Simulation summary

Task: estimate the r2SCAN+U result for orthorhombic FeInF5 (Immm).
Answer: electric field gradient Vzz at Fe -8.09 ×10²¹ V/m², Fe-site field-gradient asymmetry parameter 0.90, electric field gradient Vzz at In 5.09 ×10²¹ V/m², In-site field-gradient asymmetry parameter 0.30, magnitude of the In quadrupole coupling constant 95.0 MHz and frequency of the uppermost In NQR line 15.7 MHz